Computed values

Nb2O5 [Pmmn, No. 59] / rev-vdW-DF2 / net moment: 0.0 μB per atom
BiS2 [Cmc21, No. 36] / vdW-DF-cx / volume: 24 Å³ per atom
CoGaO3 [C2/m, No. 12] / r2SCAN / volume: 10 Å³ per atom
AlHO2 [I4/m, No. 87] / r2SCAN / net moment: 0.0 μB per atom
Ca3Th3F16 [P321] / r2SCAN+rVV10 / density: 6.32 g/cm³ / energy above competing phases: 85 meV/atom / cohesive energy: 6.02 eV/atom
O8SrV4 [C2/m, No. 12] / r2SCAN+U (remark: the magnetic order is undecided) / net moment: 0.5 μB per atom
Ca4Cd2As2Se3 [P-3m1] / G0W0@r2SCAN (with r2SCAN's spin-orbit coupling added) / theoretical least direct gap by G0W0 with spin-orbit coupling: 2.21 eV / theoretical excess of the least direct gap over the band gap by G0W0 with spin-orbit coupling: 0.00 eV
CN2Re6Ru [P-6m2, No. 187] / r2SCAN / volume: 12 Å³ per atom
Co7Ge [C2/m, No. 12] / r2SCAN / energy of formation: 0.0 eV per atom
beta-In2Se3 / r2SCAN / density: 5.84 g/cm³ / energy above competing phases: 34 meV/atom / cohesive energy: 3.13 eV/atom [expt.: In2Se3 (phase not stated): density = 5.67 g/cm³ (300 K), cohesive energy = 3.05 eV per atom (heats of formation)]
MoO3 [P21, No. 4] / r2SCAN / shear modulus: 34 GPa / Young's modulus: 90 GPa
BaHf4N6 [P2/m, No. 10] / r2SCAN / density: 9.36 g/cm³ / energy above competing phases: -13 meV/atom / cohesive energy: 6.89 eV/atom
N5Ta2Y5 [I4/mmm, No. 139] / r2SCAN / net moment: 0.0 μB per atom
MgN2W [R3m, No. 160] / HSE06 / theoretical band gap: 0.9 eV
Hf2O2N [Immm], (110) surface / r2SCAN+D4 / surface energy: 2.4 J/m²
In3LaO9Y2 [P63cm, No. 185] / HSE06 / theoretical least direct gap: 3.82 eV / density: 6.16 g/cm³ / energy above competing phases: 5 meV/atom